DFT results

Q: What does HSE06 give for oxygen interstitial close to the amorphous HfO2/amorphous In2O3 interface (z = 5.0 Å into a-In2O3 (z = 0 at interface 2), bonding neighbors: q = +2, 2 In + 1 O, and q = -2, 3 In) (remark: one site in one model; the glass itself may hold the carrier; includes a wider rearrangement of the stack; the defect moves or rebonds away from this site; not converged with the cell's size; its depth differs with its charge; this method missed its lab check)?
A: The defect level (+2/0) above EV of a-In2O3 is 1.40 eV, the trap depth below the conduction band of amorphous In2O3, +2/0 transition is 0.64 eV, the defect level (+2/0) above EV of a-HfO2 is 1.48 eV and the trap depth below the conduction band of amorphous HfO2, +2/0 transition is 4.08 eV.